DFT results

Br6Cs5Tl (C2/m, No. 12); r2SCAN+rVV10; Cs 5p PDOS per atom integrated over occupied states 6.0; normalized first moment of the occupied Cs 5p projected density of states about the VBM -6.80 eV; Tl 6s PDOS per atom integrated over occupied states 2.0; normalized first moment of the occupied Tl 6s projected density of states about the VBM -3.22 eV; Tl 6p PDOS per atom integrated over occupied states 0.8; Br 4p PDOS per atom integrated over occupied states 5.7
Bi2O6Se (Ccce, No. 68); r2SCAN shifted to the HSE06 gap + SOC; energy at which direct absorption first reaches 1 per micrometre 3.70 eV; theoretical absorption onset energy minus bandgap 0.65 eV; energy at which direct absorption first reaches 10 per micrometre 4.31 eV; coefficient of direct absorption for 589 nm light 0.00 per μm; ideal solar cell efficiency η (thickness L = 0.5 μm, direct absorption) 0.8 %